First-principles data

transition-state theory on rev-vdW-DF2//r2SCAN+rVV10 run on clean W(110), reaction Hf(NMe2)4 → C8H23HfN4* + H* (by C-H scission; Hf(NMe2)4 = tetrakis(dimethylamido)hafnium) at a full inhibitor layer of N,N-dimethylaniline (bound by PhNMe2 → C8H10N* + ½ H2; 2.0 per nm²), less one molecule per cell,, surface cell area 1.48 nm², p = 10 Pa (remark: not checked against measurements; with estimated vibrations) finished: Arrhenius activation energy of the surface reaction starting from the adsorbed state at 250 °C = 0.44 eV, log10 of the first-order rate constant for reaction of the adsorbed species, in s⁻¹, at 250 °C = 8.8, decadic logarithm of the reverse reaction rate constant, k in s⁻¹, at 250 °C = 2.0, decadic logarithm of the reaction probability per incident molecule at 250 °C = -6.5
transition-state theory on optB88-vdW//r2SCAN+rVV10 run on TiN(100) (clean surface), reaction [C6H5S]* + Ru(EtCp)2 → EtCp* + [C6H5S]Ru(EtCp) (Ru(EtCp)2 = bis(ethylcyclopentadienyl)ruthenium) at a full inhibitor layer of benzenethiol (bound by PhSH → C6H5S* + ½ H2; 2.8 per nm²), less one molecule per cell,, surface cell area 1.78 nm², p = 10 Pa (remark: not checked against measurements; a lower path may exist; from a constrained structure, not a true saddle; its electronic state is in doubt; with estimated vibrations) finished: Arrhenius activation energy of the surface reaction starting from the adsorbed state at 250 °C = 2.86 eV, log10 of the first-order rate constant for reaction of the adsorbed species, in s⁻¹, at 250 °C = -14.1
transition-state theory on ωB97M-V//r2SCAN+rVV10 run on a-Si3N4 with 4.3 NH2/nm² and 4.3 NH/nm², reaction N-H* + Ru(cymene)(chd) → N-Ru(cymene)(chd·H)* (Ru(cymene)(chd) = (1,3-cyclohexadiene)(p-cymene)ruthenium), surface cell area 1.16 nm², p = 10 Pa (remark: r2SCAN+rVV10 missed its lab check on sticking probabilities; a lower path may exist; crowded by its periodic images; its edge-sharing tetrahedra may be unusually reactive; one patch of a glass that a learned potential made; the slab has a lower form) finished: Arrhenius activation energy of the surface reaction starting from the adsorbed state at 250 °C = 1.99 eV, log10 of the first-order rate constant for reaction of the adsorbed species, in s⁻¹, at 250 °C = -5.6, decadic logarithm of the reverse reaction rate constant, k in s⁻¹, at 250 °C = 5.6, log10 of the forward turnover frequency in s⁻¹ at 250 °C, neglecting the reverse reaction = -9.5
transition-state theory on r2SCAN+rVV10 run on amorphous SiO2 with 4.1 OH/nm², reaction O-H* + Ru(C6H6)(chd) → O-Ru(C6H6)(chd·H)* (Ru(C6H6)(chd) = (benzene)(1,3-cyclohexadiene)ruthenium) at a full inhibitor layer of acetic acid (bound by AcOH + OH* → C2H3O2* + H2O; 3.4 per nm²), surface cell area 1.45 nm², p = 10 Pa (remark: not checked against measurements; a spectator ligand has slipped on or left its metal; one patch of a glass that a learned potential made; the slab has a lower form; with estimated vibrations) finished: Arrhenius activation energy of the surface reaction starting from the adsorbed state at 250 °C = 2.56 eV, base-10 logarithm of the Arrhenius A factor for reaction from the adsorbed precursor state in s⁻¹ at 250 °C = 12.5, log10 of the first-order rate constant for reaction of the adsorbed species, in s⁻¹, at 250 °C = -12.1, decadic logarithm of the reverse reaction rate constant, k in s⁻¹, at 250 °C = 1.9, log10 of the forward turnover frequency in s⁻¹ at 250 °C, neglecting the reverse reaction = -19.8
transition-state theory on ωB97M-V//r2SCAN+rVV10 run on amorphous MoO3 with 4.1 OH per nm² (a model of molybdenum's native oxide), reaction OH* + EtOH → OEt* + H2O (EtOH = ethanol), 1.46 nm² cell, gas at 10 Pa (remark: r2SCAN+rVV10 missed its lab check on sticking probabilities; one patch of a glass that a learned potential made) finished: Arrhenius activation energy of the surface reaction starting from the adsorbed state at 250 °C = 0.98 eV, log10 of the first-order rate constant for reaction of the adsorbed species, in s⁻¹, at 250 °C = 3.1, decadic logarithm of the reaction probability per incident molecule at 250 °C = -5.2
transition-state theory on HSE06-D3(BJ)//r2SCAN+rVV10 run on amorphous Al2O3 with 7.2 OH per nm², reaction [C6H5N]H* + AlMe3 → [C6H5N]AlMe2* + CH4 (AlMe3 = trimethylaluminium) at a full inhibitor layer of aniline (bound by aniline + OH* → C6H6N* + H2O; 4.5 per nm²), less one molecule per cell,, 1.11 nm² cell, gas at 10 Pa (remark: not checked against measurements; one patch of a glass that a learned potential made; the slab has a lower form; with estimated vibrations) finished: Arrhenius activation energy of the surface reaction starting from the adsorbed state at 250 °C = 0.91 eV, log10 of the first-order rate constant for reaction of the adsorbed species, in s⁻¹, at 250 °C = 0.5, decadic logarithm of the reverse reaction rate constant, k in s⁻¹, at 250 °C = 0.4, decadic logarithm of the reaction probability per incident molecule at 250 °C = -7.0
transition-state theory on HSE06-D3(BJ)//r2SCAN+rVV10 run on OH-terminated a-HfO2 (6.7 groups/nm²) with MoCl5 dissociatively chemisorbed as MoCl4* + Cl*, reaction MoCl4* + H2 → MoHCl3* + HCl, surface cell area 1.19 nm², p = 10 Pa (remark: not checked against measurements; one patch of a glass that a learned potential made) finished: Arrhenius activation energy of the surface reaction starting from the adsorbed state at 250 °C = 1.14 eV, log10 of the first-order rate constant for reaction of the adsorbed species, in s⁻¹, at 250 °C = -0.3, decadic logarithm of the reverse reaction rate constant, k in s⁻¹, at 250 °C = 9.5, Arrhenius activation energy for product desorption into the gas phase at 250 °C = 0.42 eV, log10 of the desorption rate constant of the gaseous product in s⁻¹ at 250 °C = 11.1, decadic logarithm of the reaction probability per incident molecule at 250 °C = -13.6
transition-state theory on r2SCAN+rVV10 run on amorphous InGaZnO4 with 6.9 OH/nm², reaction O-H* + HfCl4 → O-HfCl3* + HCl at a full inhibitor layer of aniline (bound by aniline + OH* → C6H6N* + H2O; 4.3 per nm²), less one molecule per cell,, surface cell area 1.16 nm², p = 10 Pa (remark: not checked against measurements; from a constrained structure, not a true saddle; one patch of a glass that a learned potential made; the slab has a lower form; with estimated vibrations) finished: Arrhenius activation energy of the surface reaction starting from the adsorbed state at 250 °C = 0.97 eV, base-10 logarithm of the Arrhenius A factor for reaction from the adsorbed precursor state in s⁻¹ at 250 °C = 13.1, log10 of the first-order rate constant for reaction of the adsorbed species, in s⁻¹, at 250 °C = 3.7, decadic logarithm of the reaction probability per incident molecule at 250 °C = -3.1
transition-state theory on optB88-vdW//r2SCAN+rVV10 run on clean Co(0001), reaction [C6H5N]H* + Hf(NMe2)4 → [C6H5N]Hf(NMe2)3* + HNMe2 (Hf(NMe2)4 = tetrakis(dimethylamido)hafnium) at a full inhibitor layer of aniline (bound by aniline → C6H6N* + ½ H2; 2.0 per nm²), less one molecule per cell,, surface cell area 1.47 nm², p = 10 Pa (remark: not checked against measurements; with estimated vibrations) finished: Arrhenius activation energy of the surface reaction starting from the adsorbed state at 250 °C = 0.57 eV, log10 of the first-order rate constant for reaction of the adsorbed species, in s⁻¹, at 250 °C = 4.4, decadic logarithm of the reverse reaction rate constant, k in s⁻¹, at 250 °C = 4.2, Arrhenius activation energy for product desorption into the gas phase at 250 °C = 0.50 eV, log10 of the desorption rate constant of the gaseous product in s⁻¹ at 250 °C = 12.0, decadic logarithm of the reaction probability per incident molecule at 250 °C = -2.8
transition-state theory on rev-vdW-DF2//r2SCAN+rVV10 run on amorphous TiO2 with 4.1 OH per nm², reaction O-H* + Hf(NMe2)4 → O-Hf(NMe2)3* + HNMe2 (Hf(NMe2)4 = tetrakis(dimethylamido)hafnium) at a full inhibitor layer of 3-hexyne (bound by hexyne + H* → C6H11*; 2.7 per nm²), less one molecule per cell,, 1.46 nm² cell, gas at 10 Pa (remark: not checked against measurements; from a constrained structure, not a true saddle; one patch of a glass that a learned potential made; the top may be a constrained point on the way into the layer; with estimated vibrations) finished: Arrhenius activation energy of the surface reaction starting from the adsorbed state at 250 °C = 0.49 eV, log10 of the first-order rate constant for reaction of the adsorbed species, in s⁻¹, at 250 °C = 7.3, decadic logarithm of the reverse reaction rate constant, k in s⁻¹, at 250 °C = -1.5, decadic logarithm of the reaction probability per incident molecule at 250 °C = -6.1
transition-state theory on rev-vdW-DF2//r2SCAN+rVV10 run on clean Ru(0001), reaction MoCl5 → MoCl4* + Cl* at a full inhibitor layer of 3-hexyne (bound by hexyne → C6H9* + ½ H2; 3.2 per nm²), surface cell area 1.57 nm², p = 10 Pa (remark: not checked against measurements; an unconfirmed saddle; each molecule is taken to wait as the bound ion; the adsorbed precursor is ionized, so this holds only at about one per cell; with estimated vibrations) finished: Arrhenius activation energy of the surface reaction starting from the adsorbed state at 400 °C = 0.73 eV, log10 of the first-order rate constant for reaction of the adsorbed species, in s⁻¹, at 400 °C = 6.0, log10 of the forward turnover frequency in s⁻¹ at 400 °C, neglecting the reverse reaction = 1.7
transition-state theory on optB88-vdW//r2SCAN+rVV10 run on clean Cu(111), reaction C6H9* + H2O → hexyne + OH* at a full inhibitor layer of 3-hexyne (bound by hexyne → C6H9* + ½ H2; 2.7 per nm²), surface cell area 1.48 nm², p = 10 Pa (remark: r2SCAN+rVV10 missed its lab check on layers' densities and losses; a higher saddle may lie on the way) finished: Arrhenius activation energy of the surface reaction starting from the adsorbed state at 250 °C = 0.52 eV, log10 of the first-order rate constant for reaction of the adsorbed species, in s⁻¹, at 250 °C = 5.6, decadic logarithm of the reverse reaction rate constant, k in s⁻¹, at 250 °C = 3.8, decadic logarithm of the reaction probability per incident molecule at 250 °C = -6.5